ErNi₄As₂ (P4₂/mnm)
functional: r²SCAN
G: 69.6 GPa
E: 183 GPa
Poisson's ratio: 0.31
calculated density: 9.57 g/cm^3
bulk modulus under hydrostatic loading: 164 GPa
universal anisotropy factor A<sub>U</sub>: 0.21

tetragonal Sr<sub>4</sub>Fe<sub>3</sub>RuO<sub>12</sub> (P4/mmm, tetragonal)
functional: r²SCAN+U
magnetization M: 0.5 Bohr magnetons per atom